{"compound": "CrFeCl₄", "space_group": "Cm, monoclinic", "method": "rev-vdW-DF2", "magnetic moment [μB per atom]": 1.3}
{"compound": "WGeSi", "space_group": "Pmc2₁, orthorhombic", "method": "PET-OMAD-S (machine-learned potential)", "bulk modulus [GPa]": 195}
{"compound": "titanium orthosilicate (TiSiO₄)", "space_group": "F4̄3m, cubic", "method": "PBEsol", "formation energy [eV/atom]": -3.0}
{"compound": "ordered Ge₀.₅Si₀.₅O₂", "space_group": "Cmmm, orthorhombic", "system": "at the lattice parameters of SnSiO₄", "method": "PBE+U", "CBM effective mass [m₀]": 0.19}
{"compound": "Rb₂PbCdCl₆", "space_group": "P4/mmm, tetragonal", "method": "PBEsol", "formation energy [eV/atom]": -1.5}
{"compound": "titanium monosilicide (TiSi)", "space_group": "Cmmm, orthorhombic", "system": "under biaxial strain of +1.5% in the (001) plane", "method": "LDA", "density of electronic states g(E) within roughly 0.2 eV on either side of the Fermi level [states/eV per atom]": 0.574, "mean in-plane stress (negative in compression) [GPa]": 2.824}
{"compound": "LuNbP₂I₂", "space_group": "Pm, monoclinic", "system": "under biaxial strain of +4.5% in the (100) plane", "method": "TASK", "theoretical minimum direct band gap [eV]": 1.516}
{"compound": "Li2SbNbO6", "space_group": "R-3", "method": "r2SCAN", "theoretical VBM–CBM gap [eV]": 3.4}
{"compound": "Mg₂ZnO₃", "space_group": "I4/mmm, tetragonal", "system": "under biaxial strain of +1.6% in the (001) plane", "method": "GLLB-SC", "hole effective mass (harmonic mean over directions) [m₀]": 0.995}
{"compound": "NaYC₂O₆", "space_group": "C2, monoclinic", "system": "+0.8% uniaxial strain parallel to [100]", "method": "MACE-MPA-0 (machine-learned potential)", "E_strain [meV/atom]": 0.177, "uniaxial stress (+ tensile, − compressive) [GPa]": 0.579}
{"compound": "Hf3Zr2N5", "space_group": "R-3m", "system": "+1% biaxial strain in the (0001) plane", "method": "PBE", "a-axis lattice constant [angstrom]": 3.262, "length of lattice vector c [angstrom]": 39.20, "crystallographic density D_x [g cm⁻³]": 10.86, "mean nearest-neighbour distance [angstrom]": 2.279, "shortest N nearest-neighbour distance [angstrom]": 2.264, "longest N–neighbour distance in the first coordination sphere [angstrom]": 2.328}
{"compound": "ordered Mg₀.₂₅Zn₀.₇₅O", "space_group": "P3m1, trigonal", "system": "under biaxial strain of +2.4% in the (112̄0) plane", "method": "PET-OMat-S (machine-learned potential)", "E_strain [meV/atom]": 8.446, "mean in-plane stress (negative in compression) [GPa]": 4.574}